Calculated properties

tetragonal Na4CdHgSn2Se8 [P-42m] by LDA (remark: doubtful: it includes the strain energy of another functional's geometry) => mixing energy relative to Na2HgSnSe4 and Na2CdSnSe4 in the I-42m structure 0.138 meV per atom